{"compound": "Cu3AsS4", "space_group": "P-43m", "system": "P = 0.5 GPa", "method": "GGA-PBEsol", "remark": "without LO-TO splitting", "highest optical phonon frequency at Γ [cm⁻¹]": 334}
{"compound": "Sc2Si4O11", "space_group": "P-1", "method": "HSE06+D3(BJ)", "remark": "without LO-TO splitting", "highest optical phonon frequency at Γ [cm⁻¹]": 1102}
{"compound": "Ag2ZnSn", "space_group": "I-4m2", "method": "MACE-MPA-0 (machine-learned potential)", "formation energy [eV per atom]": 0.03}
{"compound": "SrCaO2", "space_group": "R-3m", "system": "under biaxial strain of -4.5% in the (11-20) plane", "method": "GGA-PBEsol", "remark": "without LO-TO splitting", "highest optical phonon frequency at Γ [cm⁻¹]": 484}